Li3AgO3 (P42/mnm) was studied in r2SCAN with spin–orbit coupling, where its valence spin splitting equals 0.00 meV, its valence spin splitting coefficient α equals 0.00 eV Å, its conduction spin splitting equals 0.00 meV and its conduction spin splitting coefficient α equals 0.00 eV Å. Within r²SCAN, Zr2In3 (Fdd2) is found to have a reflectance (450 nm) of 48 %, a reflectance (550 nm) of 49 %, a reflectance (633 nm) of 52 % and a reflectance (650 nm) of 53 %. Within r²SCAN, Pt8PdCaSr2 (R-3m) is found to have a mean Bader charge (Sr) of 1.38 e, a mean Bader charge (Ca) of 1.50 e, a mean Bader charge (Pd) of -0.38 e and a mean Bader charge (Pt) of -0.48 e. Within r2SCAN shifted to the HSE06 gap, V2Cu2BaO8 (I-42d) is found to have a refractive index at 589 nm (across c) of 2.12 and a refractive index at 589 nm (along c) of 2.13. AuRh8B5 (C2/m) was studied in r²SCAN, where its energy of formation equals -0.28 eV per atom. Within r2SCAN+U, BaLaMnSnO6 (Cm) is found to have a mean Bader charge (Ba) of 1.56 e, a mean Bader charge (La) of 2.16 e, a mean Bader charge (Mn) of 1.84 e, a mean Bader charge (Sn) of 2.52 e and a mean Bader charge (O) of -1.35 e. Within r²SCAN, VNi4Cu3 (I4/mmm) (remark: metallic, and in good metals electrons carry most of the heat) is found to have a bulk over shear modulus of 2.58, a longitudinal sound speed of 5.86 km/s, a transverse sound speed of 2.96 km/s, a mean sound speed of 3.32 km/s, a Debye temperature of 444 K and a minimum lattice thermal conductivity of 1.3 W/(m K). TaNaS6 (Cc) was studied in r²SCAN, where its calculated band gap equals 2.12 eV.